Calculated properties

Calculations on EuGeO8P2 (C2/m) with r2SCAN yield a number of 5d electrons per europium atom in filled states of 0.6, an occupied Eu 5d band centre relative to the VBM of -7.41 eV, a number of 4f electrons per europium atom in filled states of 7.0, an occupied Eu 4f band centre relative to the VBM of -0.09 eV, a number of 4s electrons per germanium atom in filled states of 0.6 and an occupied Ge 4s band centre relative to the VBM of -14.25 eV.
With r2SCAN, we obtain for AuBa (Fm-3m) a N(E_F) with SOC of 0.65 per eV per atom.